| compound | symmetry | case | experimental value | theory | remark | result |
|---|---|---|---|---|---|---|
| (11-1)-oriented Al15CrO48Y16 surface | P-1 | - | - | DFT (r2SCAN) | - | surface energy 1.7 J/m2 |
| (010)-oriented BiLiO4Si surface | Pnma | - | - | DFT (r2SCAN) | may be polar | surface energy 0.9 J/m2 |
| Mn4Co3 | R-3 | - | - | DFT (r2SCAN) | - | spin polarisation of the current, negative for the minority spin 71 %; lowest plasma frequency of any direction 2.62 eV; highest plasma frequency of any direction 3.08 eV; resistivity times mean free path 17.9 10⁻¹⁶ Ω m²; resistivity times mean free path, along the best axis 15.6 10⁻¹⁶ Ω m²; resistivity times mean free path, along the worst axis 19.3 10⁻¹⁶ Ω m² |
| O4SrW | P4/nbm | - | O4SrW (I41/a): bulk modulus 64 GPa | DFT (r2SCAN) | - | bulk modulus 72 GPa |
| InO19Ta7 | P-6c2 | Mg_i | - | the study of a defect (r²SCAN, against HSE06's band edges, with one trapped carrier's self-interaction removed) | - | defect's formation energy in mid-gap, under the growth that favours it -1.72 eV; interstitial's formation energy in mid-gap, from its element -4.98 eV |
| (112)-oriented Al2La2Pd3 surface | Cmcm | - | - | DFT (r2SCAN) | - | surface energy 1.0 J/m2 |
| Li32O64SiTa31 | Cm | - | - | DFT (r2SCAN) | - | volume 9 Å³/atom |
| InMgSc | P6_3/mmc | - | - | DFT (r2SCAN) | - | magnetic moment 0.0 μB/atom |